1. 4H-SiC, Sb-on-Si substitution, 4H, hexagonal Si site, charge state +1: PBEsol (partly with r2SCAN force constants) + T-matrix (remark: not checked against measurements; the defect's scattering is probably a little low; a charged defect's resonance can depend on the cell's size; from a small supercell, whose images affect the defect strongly) lowest phonon scattering resonance frequency (sharp or broad) from phase-shift analysis 4.7 THz